PET-OMat-S (machine-learned potential) run on Al1 Ga2 N1 P2 (I4̄m2, #119) (remark: without LO-TO splitting) finished: highest phonon wavenumber at q = 0 (without LO–TO splitting) = 501 cm⁻¹
HISS run on Br6 Cs1 Mn1 Sc1(112̄0) surface (P312, #149), 6.8 Å thin film finished: max. atomic spin moment m_s = 4.564 μB